DFT results

Within r²SCAN+rVV10 with HSE06 band edges, GeSe/PtSe2 bilayer is found to have a conduction band step from PtSe2 to GeSe of 0.779 eV. WSeS/Mo0.5W0.5S2 bilayer was studied in r²SCAN+rVV10 with HSE06 band edges, where its conduction band step from Mo0.5W0.5S2 to WSeS equals -0.003 eV.